When HfTiSe2Te2 [Pm] (+0.5% isotropic strain within the (100) plane) is calculated with HSE06+D3(BJ), the computed band gap is 0.0 eV. We ran GGA-PBEsol on chalcopyrite CuGaS2 and found that its computed band gap is 0.8 eV. In experiments on CuGaS2 (I-42d), the band gap is 2.43 eV.